Simulation summary

Cleavage fracture on a (001) plane decorated with S_Si substitutional defects in MoSi2 in I4/mmm (C11b structure, 2.44 S per nm² or 1 per 4 primitive cells of the plane, neutral cell, cut between atomic planes 1.33 Å apart, with Si outermost on both sides) was studied in r²SCAN+rVV10 on r²SCAN geometries (remark: not checked against measurements), where its change in the relaxed work of separation per S atom (its segregation energy from the crystal to the new surface, negative if it embrittles) equals -2.44 eV, its relative change in the relaxed work of separation (from the pure crystal's) equals -17.4 % and its relaxed work of separation (both faces together) equals 4.52 J/m².